First-principles data

PBE0@PBE predicts that Ga<sub>3</sub>PAs<sub>2</sub> (#156) (biaxially strained by +1.5% in the (0001) plane) has a calculated minimum direct band gap of 1.672 eV.
DFT (r2SCAN) gives AuAgGa2 (Fm-3m) an electronic density of states near the Fermi level (within about 0.2 eV) of 0.345 states/eV per atom and an avg. Fermi velocity v<sub>F</sub> of 12.24 10⁵ m/s.
DFT (PBEsol) gives Cu2TlTe2 (I4/mmm) (on the lattice of Cu2TlSe2) a ρ<sub>0</sub> × λ (∥ c) of 34.48 10⁻¹⁶ Ω m².
DFT (r2SCAN) predicts that ThRu2 (Fd-3m) has a K<sub>0</sub> of 183 GPa.